DFT results

We ran hybrid DFT (HSE06) on tetragonal MgGeSe2 [P4/mmm, No. 123] and found that its formation energy is -0.77 eV atom⁻¹.
We ran DFT (LDA) on tetragonal Nb2TaAl [P4/mmm, No. 123] (remark: doubtful: it includes the strain energy of another functional's geometry) and found that its formation energy is -0.14 eV atom⁻¹.
We ran DFT-PBEsol on tetragonal NaCuHgSnTe4 [I-4, No. 82] and found that its formation energy is -0.23 eV atom⁻¹.
When hexagonal Y3Pt2In3 [P-62m, No. 189] is calculated with SevenNet-0 (machine-learned potential), the formation energy is -0.93 eV atom⁻¹.
When tetragonal Ga8P7Sb [I-42m, No. 121] is calculated with PET-OMat-S (machine-learned potential), the formation energy is -0.36 eV atom⁻¹.
We ran DFT (LDA) on orthorhombic TaSi3C4 [Amm2, No. 38] (remark: doubtful: it includes the strain energy of another functional's geometry) and found that its formation energy is 0.06 eV atom⁻¹.
When cubic Cu3Ga [Fm-3m, No. 225] is calculated with PBEsol+SOC, the formation energy is -0.10 eV atom⁻¹.
We ran hybrid DFT (HSE06) on Ti4CuAl5 [P4/mmm] (remark: doubtful: it includes the strain energy of another functional's geometry) and found that its formation energy is -0.43 eV atom⁻¹.
We ran hybrid DFT (HSE06) on WSeBr2I2 [P1] (remark: doubtful: it includes the strain energy of another functional's geometry) and found that its formation energy is -0.32 eV atom⁻¹.
We ran OFR2 on hexagonal Mn2CSb [P6_3/mmc, No. 194] and found that its formation energy is 0.04 eV atom⁻¹.
We ran DFT-PBEsol on tetragonal RhCu4Ag4 [I4/mmm, No. 139] and found that its formation energy is 0.15 eV atom⁻¹.
We ran PET-MAD-S 1.6 (machine-learned potential) on trigonal AlBN2 [P3m1, No. 156] and found that its formation energy is -1.11 eV atom⁻¹.
We ran HSE06+D3(BJ) on hexagonal W2MoS6 [P-6m2, No. 187] (remark: doubtful: it includes the strain energy of another functional's geometry) and found that its formation energy is -1.01 eV atom⁻¹.
We ran DFT-PBEsol on tetragonal V2Cu5Pd [P-4m2, No. 115] and found that its formation energy is 0.10 eV atom⁻¹.
We ran DFT-PBEsol on orthorhombic CaMn2O5 [Pmmn, No. 59] (remark: not the ground state) and found that its formation energy is -1.95 eV atom⁻¹.
We ran rev-vdW-DF2 on α-V2O5 [Pmmn] (remark: doubtful: it includes the strain energy of another functional's geometry) and found that its formation energy is -2.43 eV atom⁻¹. Experiment gives it a formation enthalpy of -373 kcal/mol (298 K).